Calculated properties

In experiments on undoped CuInS2 (tetragonal, I-42d), the band gap is 1.5 eV (direct). HSE predicts that substitutional lithium on the copper site in CuAu-type CuInS2 (1 in 8) has a computed largest energy gap near the Fermi level of 1.259 eV and a computed electronic gap between occupied and empty levels of 1.259 eV.
Experimentally, undoped In2Ge2O7 (C2/m) has a band gap of 4.43 eV. DD-PBE0 gives Li substituting for Ge in thortveitite-type In2Ge2O7 [C2/m] (1 in 6) a computed largest energy gap near the Fermi level of 2.310 eV, a computed electronic gap between occupied and empty levels of 2.310 eV, a total spin moment ms of the cell of 3 Bohr magnetons and a largest single-site spin moment (m_max) of 0.856 Bohr magnetons.
HSE12s predicts that a neutral native nitrogen interstitial in tetragonal AlBGa2N4 [P-42m, No. 111] (32-atom cell) has a computed largest energy gap near the Fermi level of 3.087 eV, a computed electronic gap between occupied and empty levels of 3.087 eV, a total spin moment ms of the cell of 1 Bohr magnetons and a largest single-site spin moment (m_max) of 0.438 Bohr magnetons.
r²SCAN predicts that a neutral O vacancy (next to 1 Sb) in Ba4NiSbO8 [Cmmm] (28-atom cell) (remark: doubtful) has a computed largest energy gap near the Fermi level of 0.415 eV.
LAK gives rhombohedral MoO11Ta2W [R3m, No. 160] a computed largest energy gap near the Fermi level of 3.365 eV and a computed electronic gap between occupied and empty levels of 3.365 eV.
HSE gives a neutral sulfur monovacancy (next to 1 Cd and 3 Zn) in monoclinic Cd2S3Se2Zn3 [Cm, No. 8] (30-atom cell) a computed largest energy gap near the Fermi level of 1.946 eV and a computed electronic gap between occupied and empty levels of 1.946 eV.
B1WC gives a neutral rubidium monovacancy (8-fold site) in orthorhombic AsP2Rb2 [Fmmm, No. 69] (50-atom cell) a computed largest energy gap near the Fermi level of 0.968 eV and a largest single-site spin moment (m_max) of 0.042 Bohr magnetons.
HSE06+D3(BJ) gives neutral fluorine at an interstitial site in trigonal Bi2InSb3Te9 [P3m1, No. 156] (45-atom cell) a computed largest energy gap near the Fermi level of 0.287 eV, a computed electronic gap between occupied and empty levels of 0.000 eV and a largest single-site spin moment (m_max) of 0.221 Bohr magnetons.
HSE predicts that neutral fluorine at an interstitial site in monoclinic BiLi2SbTe4 [P2/m, No. 10] (32-atom cell) has a computed largest energy gap near the Fermi level of 1.297 eV and a computed electronic gap between occupied and empty levels of 0.000 eV.
r2SCAN+rVV10 gives monoclinic AlAsSe3 [C2/m, No. 12] a computed largest energy gap near the Fermi level of 1.011 eV and a computed electronic gap between occupied and empty levels of 1.011 eV.
DD-r2SCANH gives neutral antisite indium on the gallium sublattice in trigonal ordered In0.5Ga0.5F3 [P-31c, No. 163] (48-atom cell) a computed largest energy gap near the Fermi level of 10.31 eV and a computed electronic gap between occupied and empty levels of 10.31 eV.
HSE predicts that substitutional fluorine on the oxygen site (4-fold site) in cubic B6Co4O13 [I-43m, No. 217] (1 in 26) (remark: not the ground state) has a computed largest energy gap near the Fermi level of 3.582 eV, a computed electronic gap between occupied and empty levels of 0.353 eV, a total spin moment ms of the cell of 23 Bohr magnetons and a largest single-site spin moment (m_max) of 2.642 Bohr magnetons.